Calculated properties

Li8Po3Te (Pm-3m) | GGA-PBEsol | longitudinal speed of sound in a polycrystal: 3.147 km/s | transverse speed of sound in a polycrystal: 1.865 km/s | elastic Debye temperature: 213.6 K
NaZr2PTe2 (R-3m) | HSE06 hybrid DFT | density of states within about 0.2 eV of the Fermi level: 0.199 states/eV per atom
TiIrPt2 (P4/mmm) | r2SCAN meta-GGA | resistivity from phonons at 300 K (in the basal plane): 22.17 μΩ cm | resistivity from phonons at 300 K (along c): 16.44 μΩ cm | electron-phonon coupling constant λ: 0.363 | electrons' mean free path at 300 K: 6.998 nm
SrCuP (F-43m) | evGW0@r²SCAN | theoretical smallest direct gap: 0.660 eV
CsNa2As (R3m) | MACE-MPA-0 (machine-learned potential) | formation energy: -0.4 eV per atom
hcp Ar (P63/mmc), at 2 GPa | r²SCAN+D3(BJ) | lowest optical phonon at the zone centre (negative if imaginary): 58.55 cm⁻¹
Mo3SnS7Se (P3m1) | vdW-DF-cx | density of states within about 0.4 eV of the Fermi level: 0.109 states/eV per atom
Ba2IrO4 (I4/mmm), +2.4% shear strain between [100] and [001] | r2SCAN meta-GGA | lowest optical phonon at the zone centre (negative if imaginary): 95.68 cm⁻¹
Cu5NiSn2 (I4/mmm) | HSE06 hybrid DFT | volume: 14 Å³ per atom
Ra2YMoO6 (Fm-3m), +1.5% biaxial strain in the (001) plane | r2SCAN meta-GGA | density: 7.829 g/cm³ | mean distance to the nearest neighbour: 2.214 Å | shortest distance from Ra to its first shell of neighbours: 3.010 Å | longest distance from Ra to its first shell of neighbours: 3.044 Å | strain normal to the (001) plane: -0.842 %
A15 V3Sn, -1.5% uniaxial strain along [110], other dimensions held | GGA-PBEsol | density of states within about 0.2 eV of the Fermi level: 1.564 states/eV per atom | energy relative to the unstrained cell: 2.015 meV/atom | uniaxial stress, positive in tension: -2.998 GPa
Sn7Ge (I-42m) | PET-OMAD-S (machine-learned potential) | volume: 26 Å³ per atom
Cs4Na4PoTe3 (I4mm) | revM11 | theoretical smallest direct gap: 6.267 eV
CsNaSn2Cl6 (R3) | GGA-PBEsol | mean electron effective mass: 1.12 electron masses
CsCuSe (Cmcm), -2.4% uniaxial strain along [100] | optPBE-vdW | lowest optical phonon at the zone centre (negative if imaginary): 22.20 cm⁻¹
BBr3 (P6_3/m), at 4 GPa | HSE06+D3 | theoretical band gap: 4.5 eV